DFT results

HSE06//r2SCAN+rVV10 predicts that the reaction HF(g) → HF(surface, split or whole) on initially bare monoclinic ZrO2(-111), after adsorbing 3.0 HF per nm² (1.33 nm² cell) (remark: not checked against measurements; a rebuilt layer, which a real surface needn't reach) has a mean reaction energy (from zero up to this coverage) of -1.70 eV and a mean reaction energy (from 1.5 per nm² up to this coverage) of -1.64 eV.

r²SCAN gives the tetragonal polymorph of Hf₀.₅Zr₀.₅O₂ (P42/nmc) (unstressed, disorder represented by a single Hf₁₆Zr₁₆O₆₄ quasirandom cell) a calculated band gap of 4.84 eV.

r2SCAN+rVV10//rev-vdW-DF2 gives the fragmentation of surface-bound Ru(cyclo[CCHCHCHCHCH])(chd) into Ru(chd) and cyclo[CCHCHCHCHCH] adsorbates on ruthenium (0001) (chd: 1,3-cyclohexadiene) (remark: this method puts whole depositions too far uphill) a reaction energy (each species adsorbed separately) of 0.13 eV.

ωB97M-V//r2SCAN+rVV10 gives the reaction O-H* + LaCp3 → O-La(C5H5)2* + CpH (LaCp3 = tris(cyclopentadienyl)lanthanum) on amorphous SiO₂ with 4.1 OH/nm² (1.45 nm² of surface per supercell) (remark: not checked against measurements; one patch of a glass that a learned potential made; the slab has a lower form) a reaction energy (from the separated reactants to the adsorbed products) of -1.72 eV, a reaction energy (from the separated reactants to the separated products) of -1.01 eV and a desorption energy of the gaseous product of 0.71 eV.

ωB97M-V//ωB97X-D3(BJ) predicts that the gas-phase dissociation SiMe2Cl2⁻ → SiMe2Cl⁻ + Cl (remark: not checked against measurements; the ion is at best metastable) has a dissociation energy at 0 K of 3.24 eV.

harmonic transition-state theory on optB88-vdW//rev-vdW-DF2 gives SiBr₃(ads) → SiBr₂(ads) + Br(ads) on Si-terminated tetragonal MoSi₂(112) (remark: the same calculation in rev-vdW-DF2 missed its lab check on barriers; the saddle has no imaginary mode on a rigid slab; the saddle is mainly another motion than the bond's breaking) a log10 of the forward rate constant in s⁻¹ (200 °C) of 9.8, a log10 of the forward rate constant in s⁻¹ (300 °C) of 10.2, a log10 of the forward rate constant in s⁻¹ (400 °C) of 10.5 and a log10 of the backward rate constant in s⁻¹ (300 °C, per site at unit coverages) of 6.9.

r²SCAN gives a Ga atom (bonded to 3 O; to 4 O without the defect; 1.84 Å from the defect) at an O vacancy (charge 0; the missing O was bonded to 2 Ga and 2 Zn; nearest metals Zn at 1.7 Å, Ga at 1.8 Å, Ga at 1.8 Å, Zn at 2.6 Å and Zn at 3.1 Å) in amorphous Ga-Zn-O with Ga:Zn = 1:1 (remark: not checked against measurements; a learned potential made the glass; with the core hole its sign may differ) an initial-state Ga 1s binding-energy shift (relative to its element's mean in the defect-free film) of 0.49 eV and an initial-state Ga 1s binding-energy shift (relative to the same atom without the defect) of 0.46 eV.

ωB97X-D3(BJ) gives gaseous Mg(SiH3)Cl (name: chloro(silyl)magnesium) a Mg-Si distance of 2.536 Å, a Mg-Cl distance of 2.187 Å and a Cl-Mg-Si angle of 180 degrees.

CCSD(T)//ωB97X-D3(BJ) gives the gas-phase dissociative ionization e⁻ + IrOF2 → IrOF⁺ + F + 2 e⁻ (remark: not checked against measurements; some of this molecule's thresholds have a large triples correction) a thermochemical threshold energy at 0 K of 13.67 eV.

rev-vdW-DF2 predicts that HCOO-covered Rh(211) (slab area 1.07 × 10⁻¹⁴ cm² per cell) has a work function (11.2 per nm²) of 7.23 eV and a mean Bader charge per adsorbate (11.2 per nm²) of -0.45 e.

PBEsol predicts that the band of the symmetric C-H stretch of CH3 bonded to Ge (one mode per cell) at the reacting site after the step SiH3CH3(g) → SiH3* + CH3* (at neighbouring atoms of two dimers in one row (bare Ge and bare Ge)) on otherwise H-passivated Si(001)-(2×1) surface (computational cell 2.4 nm² in area) (remark: the product may have lower forms) has a harmonic wavenumber of 2959 cm-1.

rev-vdW-DF2//r2SCAN+rVV10 predicts that the etch reaction ZnCl2(s) + C2H6(g) → ZnCl(C2H5)(g) + HCl(g) of solid ZnCl₂ (Pna21) (remark: only r2SCAN+rVV10 has a lab check's verdict) has an overall reaction energy per atom removed of 2.64 eV.

r2SCAN+rVV10 gives polar orthorhombic (Pca21) Hf0.5Zr0.5O2 with Be on 3.12% of the cation sites and compensating vacancies on 1.56% of the O sites ((111) film at +2% biaxial strain, one quasi-random Zr16Hf15BeO63 cell, single domain, axis 1 the long one and 3 along the polarization as counted from fluorite) (remark: not checked against measurements) an elastic constant C44 of 76 GPa, an elastic constant C55 of 58 GPa and an elastic constant C66 of 95 GPa.

r2SCAN on r2SCAN+rVV10 geometries gives an m-HfO₂ (011) slab in vacuum (P21/c, 4 cation layers) (clean surface) (remark: not checked against measurements) a surface energy (mean of both faces) of 1.68 J/m2, an energy relative to the bulk monoclinic (P21/c) phase of 978.3 meV per cation and a magnitude of the difference between its faces' vacuum levels of 0.00 eV.

vdW-DF2 predicts that trisilylamine adsorbed on bare W(110) (coverage 0.88 per nm², reacted: split into Si3NH8 (on W) and H (on W), 1 Si-H bond opened) (remark: the same calculation in r2SCAN+rVV10 missed its lab check; other products may be lower) has a reactive adsorption energy from the gas (negative if exothermic) of -3.18 eV.

PBEsol predicts that the band of the symmetric N-H stretch of weakly hydrogen-bonded NH2 bonded to Si (2 modes per cell) at the reacting site after the step N-MoF5* + N2H4 → N-MoF4(NHNH2)* + HF (earlier: MoF6 binds at N-H and loses F as HF; one surface proton had also moved) on β-phase Si₃N₄ (0001) surface with areal densities of 6.0 NH₂/nm² and 6.0 NH/nm² (computational cell 1.5 nm² in area) (remark: the product may have lower forms) has a mean length of the stretching bonds of 1.022 Å.